DFT results

Crystal  Symmetry  Functional  ΔHf [eV atom⁻¹]
Ni10Si2SeS3  Amm2, no. 38  r²SCAN+D3(BJ)  -0.5